We ran DFT-r2SCAN on the (100) face of Dy₂Mo₃Si₄ [P2₁/c] (top layer Si, then Dy) and found that its surface energy is 1.7 J m-2.
When the (011) face of VW₂Al [Ama2] (top layer VWAl, then W) is calculated with DFT-r2SCAN, the work function is 4.6 eV.
When the (110) face of CsCl-type VRu (top layer VRu, then VRu) is calculated with DFT-r2SCAN, the V magnetic moment (topmost sites, within atomic spheres) is 1.53 μ_B.
We ran DD-RSH-CAM on the Sn_Al defect in Al₇BN₈ [Cm] (Wyckoff position 4b at (0.34, 0.24, 0.17)) and found that its PL band width W(300 K) for hole capture by the 0 state is 0.79 eV.
When the (10-10) surface of Ca9Bi3N2 [P-3m1] (ending in CaBi over 2 Ca) is calculated with r²SCAN+rVV10, the work function is 3.1 eV.
We ran DFT-HSE06 on the Va_Hf-W_Hf associate in HfZrO₄ [Pc] (modeled as an ordered alloy) (remark: some electrons of W_Hf–v_Hf(-7) may be the host's own; W_Hf–v_Hf(-7) may not be converged; W_Hf–v_Hf can rearrange into a lower defect; some electrons of W_Hf(-6) may be the host's own; W_Hf(-6) may not be converged; the host may rearrange around W_Hf(-6); v_Hf can rearrange into a lower defect; a level of W_Hf–v_Hf may be missing) and found that its binding energy of the complex for EF at the CBM (energy released on pairing) is -1.35 eV.
We ran r²SCAN+rVV10 with HSE06 band edges on the Nb_Ti defect in RbTi₂Br₉ [P2/c] (atomic chemical potentials pinned by the products of host decomposition) and found that its defect formation energy E^f for a mid-gap Fermi level is 0.19 eV.
We ran r²SCAN with HSE06 band edges on Mg vacancy in MgZn3O4 [Cm] (remark: further charges may be stable) and found that its ZPL of the conduction-band-to-defect transition (initial charge state -1) is 1.28 eV, its lattice relaxation energy for electron capture by the -1 charge state is 0.69 eV, its mean phonon energy ħω for electron capture at q = -1 is 56 meV, its lower bound on the electron–phonon coupling strength (Huang–Rhys S) for electron capture at defect charge -1 is 12.5, its classical nonradiative multiphonon (NMP) barrier for electron capture in charge state -1 is 0.12 eV and its luminescence peak if a centre of charge -1 captures an electron radiatively is 0.58 eV.